Simulation summary

With r2SCAN+rVV10, we obtain for a shorted MIM capacitor with a wurtzite AlN(0001) dielectric and Pt(111) electrodes (8 cation planes thick, fcc Pt strained to fit the film, abrupt single-domain model, with 1/3 N removed and 1/3 O added for each outermost cation at its top interface, at the top electrode) (remark: this method missed its lab check; an electrode reconstructed; includes any change in the interface's bonding) a change in the electron barrier on polarization switching (pointing away from the electrode minus toward it) of 0.72 eV and an effective screening length of 0.024 Å.

With spin-polarized r2SCAN+rVV10 on geometries relaxed without spin, we obtain for an MFM capacitor at V = 0 (film: Pca21 Hf0.5Zr0.5O2 (001), both electrodes: TiN (111) with Ti termination) (8 cation planes thick, ordered alloy, rock-salt TiN strained to fit the film, single domain, polarization counted from cubic fluorite, with Ga in place of all the outermost cations and 1/2 O removed for each outermost cation at its top interface, at the bottom electrode) (remark: the same calculation in r2SCAN+rVV10 missed its lab check; an interface reacted; includes any change in the interface's bonding) a change in the electron barrier on polarization switching (pointing away from the electrode minus toward it) of 0.60 eV.

With r2SCAN+rVV10, we obtain for an MFM capacitor at V = 0 (film: Pca21 HfO2 (001), both electrodes: TiN (111) with Ti termination) (8 cation planes thick, rock-salt TiN strained to fit the film, abrupt single-domain model, polarization counted from cubic fluorite, with 1 O removed for each outermost cation at its top interface, at the top electrode) (remark: this method missed its lab check; electrons in the film probably pin an interface's barrier; includes any change in the interface's bonding) a change in the electron barrier on polarization switching (pointing away from the electrode minus toward it) of 1.06 eV.

With RPBE on r2SCAN+rVV10 geometries, we obtain for a shorted capacitor of polar (Pca21) ZrO2 (111) between Au(111) electrodes (6 cation planes thick, fcc Au strained to fit the film, abrupt single-domain model, polarization counted from cubic fluorite) (remark: the same calculation in r2SCAN+rVV10 missed its lab check; the electrode is strained by up to 6.8%; an electrode reconstructed; includes any change in the interface's bonding) a change in the electron barrier on polarization switching (pointing away from the electrode minus toward it) of 0.29 eV.

With PBEsol with a finer k-mesh on r2SCAN+rVV10 geometries, we obtain for a shorted capacitor of polar (Pca21) Hf0.5Zr0.5O2 (001) between Mo(110) electrodes (8 cation planes thick, ordered alloy, bcc Mo strained to fit the film, abrupt single-domain model, polarization counted from cubic fluorite, with 1/6 O removed for each outermost cation at its top interface, at the bottom electrode) (remark: the same calculation in r2SCAN+rVV10 missed its lab check; includes any change in the interface's bonding) a change in the electron barrier on polarization switching (pointing away from the electrode minus toward it) of 0.05 eV.

Calculations on a shorted metal-ferroelectric-metal structure of Pca2_1 ZrO2(001) with Mo(110) as top and bottom electrodes (8 cation planes thick, bcc Mo strained to fit the film, abrupt single-domain model, polarization counted from cubic fluorite, with 1/2 O removed and 1/2 N added for each outermost cation at its top interface, at the top electrode) with TASK on r2SCAN+rVV10 geometries (remark: the same calculation in r2SCAN+rVV10 missed its lab check; includes any change in the interface's bonding) yield a change in the electron barrier on polarization switching (pointing away from the electrode minus toward it) of 0.82 eV.

Calculations on a shorted metal-ferroelectric-metal structure of Pca2_1 Hf0.5Zr0.5O2(111) with Ru(0001) as top and bottom electrodes (6 cation planes thick, ordered alloy, hcp Ru strained to fit the film, abrupt single-domain model, polarization counted from cubic fluorite, with Zn in place of all the outermost cations and 1 O removed for each outermost cation at its top interface, at the top electrode) with PBEsol on r2SCAN+rVV10 geometries (remark: the same calculation in r2SCAN+rVV10 missed its lab check; includes any change in the interface's bonding) yield a change in the electron barrier on polarization switching (pointing away from the electrode minus toward it) of 0.30 eV.

With LDA on r2SCAN+rVV10 geometries, we obtain for a shorted capacitor of wurtzite Al0.67Sc0.33N (0001) on Pt(111) and under Zr-ended ZrN(111) (8 cation planes thick, ordered alloy with zigzag chains of the rarer cation, fcc Pt and rock-salt ZrN strained to fit the film, abrupt single-domain model, at the top electrode) (remark: the same calculation in r2SCAN+rVV10 missed its lab check; a band edge may be pinned at the Fermi level; includes any change in the interface's bonding) a change in the electron barrier on polarization switching (pointing away from the electrode minus toward it) of 0.56 eV.

With PBEsol with a finer k-mesh on r2SCAN+rVV10 geometries, we obtain for a shorted metal-ferroelectric-metal structure of Pca2_1 Hf0.5Zr0.5O2(001) with W(110) as top and bottom electrodes (8 cation planes thick, ordered alloy, bcc W strained to fit the film, abrupt single-domain model, polarization counted from cubic fluorite, with Mo in place of the metal of the electrode's first plane at its top interface, at the bottom electrode) (remark: the same calculation in r2SCAN+rVV10 missed its lab check; includes any change in the interface's bonding) a change in the electron barrier on polarization switching (pointing away from the electrode minus toward it) of -0.47 eV.

Calculations on a shorted metal-ferroelectric-metal structure of Pca2_1 HfO2(001) with Mo(110) as top and bottom electrodes (8 cation planes thick, bcc Mo strained to fit the film, abrupt single-domain model, polarization counted from cubic fluorite, with 1 O removed for each outermost cation at its top interface, at the bottom electrode) with PBEsol on r2SCAN+rVV10 geometries (remark: the same calculation in r2SCAN+rVV10 missed its lab check; includes any change in the interface's bonding) yield a change in the electron barrier on polarization switching (pointing away from the electrode minus toward it) of -0.64 eV.

With RPBE on r2SCAN+rVV10 geometries, we obtain for a short-circuited Pt(111)/Hf0.5Zr0.5O2(111)/Pt(111) capacitor with the film in the ferroelectric Pca2_1 phase (10-cation-layer film, cation-ordered, fcc Pt electrodes strained to the film's lattice, monodomain, sharp interfaces, polarization referenced to the cubic fluorite phase) (remark: the same calculation in r2SCAN+rVV10 missed its lab check; an electrode reconstructed; includes any change in the interface's bonding) a change in the electron barrier on polarization switching (pointing away from the electrode minus toward it) of 0.02 eV.

With spin-polarized r2SCAN+rVV10 on geometries relaxed without spin, we obtain for an MFM capacitor at V = 0 (film: Pca21 ZrO2 (001), both electrodes: TiN (111) with Ti termination) (8 cation planes thick, rock-salt TiN strained to fit the film, abrupt single-domain model, polarization counted from cubic fluorite, with 1/2 O removed for each outermost cation at its top interface, at the bottom electrode) (remark: the same calculation in r2SCAN+rVV10 missed its lab check; a band edge is near the Fermi level in r2SCAN+rVV10, so carriers may spill into the film; electrons in the film probably pin an interface's barrier; includes any change in the interface's bonding) a change in the electron barrier on polarization switching (pointing away from the electrode minus toward it) of 0.24 eV.

Calculations on a shorted metal-ferroelectric-metal structure of Pca2_1 HfO2(001) with Nb(110) as top and bottom electrodes (monodomain film of 8 cation layers, body-centered cubic niobium strained to match it, abrupt interfaces, cubic fluorite as the nonpolar reference) with LDA on r2SCAN+rVV10 geometries (remark: the same calculation in r2SCAN+rVV10 missed its lab check; includes any change in the interface's bonding) yield a change in the electron barrier on polarization switching (pointing away from the electrode minus toward it) of -0.47 eV.

Calculations on a shorted thin-film capacitor of wurtzite-structured Al0.67Sc0.33N(0001) with Ti-terminated TiN(111) as top and bottom electrodes (8 cation planes thick, ordered alloy with zigzag chains of the rarer cation, rock-salt TiN strained to fit the film, abrupt single-domain model, with Al in place of all the outermost cations at its top interface, at the top electrode) with LDA on r2SCAN+rVV10 geometries (remark: the same calculation in r2SCAN+rVV10 missed its lab check; the electrode is strained by up to 5.6%; includes any change in the interface's bonding) yield a change in the electron barrier on polarization switching (pointing away from the electrode minus toward it) of -0.87 eV.

Calculations on a RuAl(001)/PbTiO3(001)/RuAl(001) capacitor (P4mm film, Ru-terminated electrodes) under short-circuit boundary conditions (16 cation planes thick, ending in TiO2 below and PbO above, CsCl-type RuAl strained to fit the film, abrupt single-domain model, at the bottom electrode) with TASK on r2SCAN+rVV10 geometries (remark: the same calculation in r2SCAN+rVV10 missed its lab check; the electrode is strained by up to 8.0%; carriers spilled into the film in r2SCAN+rVV10, so barriers and fields reflect a pinned band edge, not the interface; includes any change in the interface's bonding) yield a change in the electron barrier on polarization switching (pointing away from the electrode minus toward it) of 1.20 eV.

Calculations on a shorted capacitor of wurtzite GaN (0001) between V(110) electrodes (8 cation planes thick, bcc V strained to fit the film, single domain) with RPBE on r2SCAN+rVV10 geometries (remark: the same calculation in r2SCAN+rVV10 missed its lab check; an interface reacted; a band edge is near the Fermi level in r2SCAN+rVV10, so carriers may spill into the film; includes any change in the interface's bonding) yield a change in the electron barrier on polarization switching (pointing away from the electrode minus toward it) of -1.08 eV.